Computed values

crystal	space group	case	functional	remark	classical capture barrier from the configuration-coordinate curves (hole capture at charge +6) [eV]	Marcus capture barrier (hole capture at charge +6) [eV]
monoclinic HfO2	P21/c	As on O's site, on the O site with 3 Hf neighbours at a mean 2.08 Å, net spin 0 μB at charge +7 and 1 μB at charge +6	HISS	it has rearranged away from the named sites; one charge is never the lowest (negative U); an unsure charge correction; the carrier changes its orbital on the way; one vibration describes it poorly; the host also self-traps holes; such barriers missed their lab check, and real ones can be far lower	0.01	0.01